Calculated properties

crystal; method; remark; Al-C bond length in the transition state (breaking bond) [angstrom]; ν‡ (magnitude of the imaginary frequency, fixed slab) [cm^-1]; net atomic Bader charges summed over the adsorbate in the transition state [e]; zero-point energy correction to the forward activation energy [eV]
reaction Al(N(CH3)2)(C2H5)2* → Al(N(CH3)2)(C2H5)* + C2H5* on Al-terminated Al3Ti(110); rev-vdW-DF2; the saddle is mainly another motion than the bond's breaking; 2.13; 65; -0.73; 0.01
the reaction Al(CH3)* → Al* + CH3* on Al/Ir-terminated IrAl(110); rev-vdW-DF2; the barrier may be too low, as DFT didn't follow the whole path; 2.67; 65; 0.66; -0.02
Al(C2H5)Cl2* dissociation into AlCl2* and C2H5* on the Al/Sc-terminated Al3Sc(111) surface; rev-vdW-DF2; -; 2.63; 139; -1.30; -0.02
Al(C2H5)2F* dissociation into Al(C2H5)F* and C2H5* on the Al/Ni-terminated NiAl(110) surface; rev-vdW-DF2; -; 2.81; 95; -0.29; 0.00